Computed values

| crystal | space group | case | theory | remark | result |
|---|---|---|---|---|---|
| amorphous InGaZnO_x (In/Ga/Zn molar ratio 2/1/2) | - | O atom (bonded to 2 In and 2 Zn at 1.99 to 2.21 Å), pristine, quenched model 5 | r²SCAN with semicore states | such values missed their lab check; a learned potential made the glass | ¹⁷O QCC (C_Q) 2.33 MHz |
| GaN(0001) with an overlayer of Al2O3 | - | Ga atom (bonded to 3 N at 1.95 to 1.97 Å and 1 O at 1.96 Å; 5.3 Å from the defect's centre; 0.8 Å into the GaN from the interface at the Ga face (0001) of GaN) at a Ga vacancy (charge 0; spin moment 3 μB; 6.1 Å into the GaN from the interface at the Ga face (0001) of GaN) in a stack | HSE | one small model of the interface; the glass has partly ordered | gallium partial atomic charge (IAO scheme, ground state) 0.95 e |
| bare m-ZrO2(001) surface | - | etch step CH2F2(g) → CH2F (on 1 O and 1 Zr) + F (on 2 Zr), with the surface's Zr-O parted (CH2F2 breaking its C-F bond), 1.07 nm² surface cell | r²SCAN+rVV10 | not checked against measurements; the surface is metastable, as it has a lower form | ΔE‡ relative to the adsorbed state 1.14 eV; apparent activation barrier relative to the separated reactants 0.35 eV; reverse barrier 3.76 eV |
| a-In-Zn-O (cation ratio In:Zn = 5:1) | - | In atom (bonded to 6 O at 2.04 to 2.41 Å), pristine, quenched model 7 | r²SCAN with semicore states | such values missed their lab check, which had only other elements; a learned potential made the glass | ¹¹⁵In quadrupolar coupling constant C_Q -294 MHz |
| adsorbate-free Ir(111) surface | - | ordered monolayer of the alkyne C8H6 (R-C≡CH → RCC* + ½ H2, R = phenyl), packing density 4.49 molecules/nm², 2 per supercell | rev-vdW-DF2 | - | average number of bonds anchoring the adsorbate to the surface 4 per molecule; mean d(C_mol–Ir_surf) 2.06 Å |
| ordered ZnSe0.25S0.75 | P-43m, No. 215 | Sn on the Se site (Sn_{Se}), ordered phase of the alloy | r²SCAN with HSE06 band edges | the host's gap may be too narrow | charge-state transition level (+/0) referenced to the VBM 1.43 eV; charge-state transition level (+/0) under the CBM 1.60 eV; charge-state transition level (0/-) referenced to the VBM 2.06 eV; charge-state transition level (0/-) under the CBM 0.97 eV; charge-state transition level (-/2-) referenced to the VBM 2.72 eV; charge-state transition level (-/2-) under the CBM 0.31 eV |
| zinc-blende silicon carbide | - | C–C complex (C_{Si}–C_{Si}), 3C polytype, charge +1, spin 1/2, about Cs symmetry, nucleus: Si with 4 C at 1.87 to 1.90 Å, 1.9 Å from the atom with the most spin, mean of 2 alike | r²SCAN on HSE06 geometries | the isotropic part lacks core polarization | isotropic ²⁹Si hyperfine parameter A_iso 32.2 MHz; anisotropic ²⁹Si hyperfine constant b (A∥ = a + 2b) 0.84 MHz |
| monoclinic hafnium oxide | P2_1/c, No. 14 | interstitial Ir atom (Ir_{i}), charge +2, spin 1/2, about Ci symmetry, nucleus: Hf with 7 O at 2.04 to 2.26 Å, 3.78 Å from the atom with the most spin, mean of 2 alike | HSE | hardly checked against measurements for such a metal; the isotropic part lacks core polarization | smallest-magnitude principal value of the ¹⁷⁷Hf hyperfine tensor -1.63 MHz; principal component of A(¹⁷⁷Hf) with the second-largest magnitude -1.77 MHz; ¹⁷⁷Hf principal hyperfine coupling constant (largest in magnitude) -1.94 MHz |
| α-cristobalite SiO2(101) slab bearing 4.9 single silanols (≡Si-OH) per square nanometer of surface | - | band of the Si-O stretch of OH bonded to Si (mixed with the motion of the slab's own bonds; 3 modes per cell) at the reacting site after the step Hf-O-H* + ZnEt2 → Hf-O-ZnEt* + C2H6 (earlier: HfCl4 binds at O-H and loses Cl as HCl, then H2O replaces the grafted group's Cl with OH, releasing HCl (three times)), cell area 1.6 nm² | r²SCAN+rVV10 | such values missed their lab check in r2SCAN+rVV10; the product may have lower forms | harmonic vibrational frequency of the band's lowest mode 932 1/cm; ω_harm (highest mode of the band) 974 1/cm; harmonic vibrational frequency for an electric field normal to the surface 952 1/cm; IR frequency in the harmonic approximation, with the E-field along the surface 944 1/cm |
| rearranged configuration of a-Si3N4 with surface NH2 and NH after HF adsorption at 6.9 molecules/nm² | - | removal of one surface atom as NH3(g), 1.16 nm² surface cell | HSE06//r²SCAN+rVV10 | not checked against measurements; a rebuilt layer, which a real surface needn't reach; an upper bound; one patch of a glass that a learned potential made; the starting surface has a lower form | removal energy at the easiest site found, with any ligands taken from the surface 0.33 eV |
| H:Si(111) surface | - | reaction SnCl2(g) + H* → SnHCl2* (insertion in a surface bond) at a surface Si atom, 1.15 nm² supercell | HSE06-D3(BJ)//r²SCAN+rVV10 with a ωB97M-V cluster correction | not checked against measurements | energy of adsorption of the unreacted species (exothermic taken as negative) -0.54 eV; E(product) − E(separated reactants) -0.55 eV |
| bilayer of H-WSeTe (Se-W-Te from the bottom) on H-WSeTe (Te-W-Se from the bottom) in AbA BaB stacking | - | stacking written from the bottom layer up, anion sites capitalized | optB86b-vdW | not checked against measurements | VBM relative to the vacuum level above -4.334 eV; conduction band edge E_c relative to the vacuum level on the upper side -3.466 eV |
| pristine SrO-terminated (001) facet of SrTiO3 in its tetragonal phase | - | etch step CF3I(g) → CF3 (on 1 O and 2 Sr) + I (on 2 Sr), with the surface's Ti-O, Sr-O and Sr-O parted (CF3I breaking its C-I bond), 1.21 nm² surface cell | HSE06-D3(BJ)//r²SCAN+rVV10 | not checked against measurements | ΔE‡ relative to the adsorbed state 2.01 eV; apparent activation barrier relative to the separated reactants 0.93 eV; reverse barrier 4.88 eV |
| parallel-aligned 2L GaSe under interlayer sliding from AbbA-BccB to AbbA-CaaC stacking | - | at 8 GPa vertical pressure, sites listed from the bottom up, capitals for anions | rev-vdW-DF2 | not checked against measurements; sensitive to the choice of valence shells | sliding activation barrier E_a 85.06 meV per unit cell; activation energy per unit area for layer sliding 6.864 meV Å⁻²; max. interlayer shear stress 1571 MPa |
| adsorbate-free Pt(111) surface | - | ordered monolayer of the phosphonic acid C11H23O3P (R-PO(OH)2 → RPO3H* + ½ H2, R = undec-10-enyl), packing density 5 molecules/nm², 1 per supercell | optB88-vdW on rev-vdW-DF2 geometries | not checked against measurements; includes a rearrangement of the surface | energy change per molecule on reaction of the gas with the uncoated surface (negative if energy is released) -2.10 eV |
| isolated Co adatom on Ta(110) whose top layer contains Ir at a fraction of 1/4 | - | - | RPBE | the same calculation in r2SCAN+rVV10 missed its lab check on metal adatoms; the added element's arrangement is assumed | adsorption energy relative to the free atom (negative = bound) -4.004 eV |
| MoC (molybdenum monocarbide) | P-6m2, No. 187 | Os on the Mo site (Os_{Mo}) | r²SCAN | not checked against measurements | dissolution energy of Os with elemental bulk Os and Mo as reference states 0.82 eV |
| out-diffusion of N at the C54-TiSi2(131) surface terminated by both Si and Ti | - | axes a < b < c, the most weakly bound atom of an adsorbed layer of 5.4 N atoms/nm² (4 per cell), with the others left on the surface, from its most stable site 2.15 to 4.3 Å deep to that up to 2.15 Å deep | RPBE on rescaled rev-vdW-DF2 geometries | not checked against measurements | overall barrier height excluding zero-point energy 1.20 eV |
| amorphous InGaZnO_x (In/Ga/Zn molar ratio 4/1/1) | - | O atom (bonded to 2 In and 1 Ga; 3.33 Å from the defect) at an O vacancy (charge +2; the missing O was bonded to 3 In and 1 Ga; nearest metals Ga at 2.3 Å, In at 2.6 Å, In at 2.6 Å, In at 2.6 Å and Zn at 2.7 Å) | HSE06 on r²SCAN geometries | such values missed their lab check; a learned potential made the glass | ¹⁷O QCC (C_Q) 4.65 MHz |
| alpha-alumina | R-3c, No. 167 | N–Ga complex (N_{O}–Ga_{Al}), charge +2, spin 1/2, about C1 symmetry, nucleus: O with 1 N at 1.44 Å and 3 Al at 1.87 to 2.15 Å, 1.44 Å from the atom with the most spin | r²SCAN on HSE06 geometries | in a test radical the isotropic part was over 25% off the all-electron value | ¹⁷O Fermi contact term -13.9 MHz; uniaxial hyperfine constant b of the oxygen-17 nucleus (A∥ = a + 2b) -13.5 MHz |
| Nb-site Ir in amorphous NbN | - | averaged over the different sites | RPBE on r²SCAN geometries | not checked against measurements; a learned potential made the glass; some hops don't start from their lowest state; sites were chosen for an easy hop of the host's atom | binding energy with an adjacent niobium vacancy, positive when binding is favorable -0.29 eV |
| amorphous In-Ga oxide (In:Ga = 1:5) | - | O atom (bonded to 3 Ga; 3.08 Å from the defect) at an O vacancy (charge 0; the missing O was bonded to 1 In and 2 Ga; nearest metals In at 1.4 Å, Ga at 1.5 Å, Ga at 2.5 Å, In at 3.4 Å and Ga at 3.6 Å) | r²SCAN | not checked against measurements; a learned potential made the glass; with the core hole its sign may differ | ΔE_B(O 1s, initial state) with respect to the pristine-film O average 0.56 eV; defect-induced initial-state shift in the O 1s binding energy of the same atom -0.20 eV |
| SiO2 on Si0.75Ge0.25(001) with the in-plane lattice parameter of the Si0.75Ge0.25 fixed to that of Si | - | Si dangling bond (backed by two Si and one Ge, a centre of the Pb family) with added S near the interface, distance from interface 1 into the Si0.75Ge0.25: 0.9 Å | r²SCAN | one site in one model; shallow levels aren't counted; a lower structure may be missing | charge state with the lowest formation energy at every Fermi level in the Si0.75Ge0.25 gap -1 e |
| AlSb (F-43m) with Si on 6.25% of the Sb sites (1.1×10²¹ cm⁻³) | - | periodic array of neutral dopants, at the undoped r2SCAN+rVV10 lattice, no spin-orbit coupling | TASK on r²SCAN geometries | the same calculation in HSE06 missed its lab check | theoretical doping-induced band gap change between the host-like band edges -0.061 eV |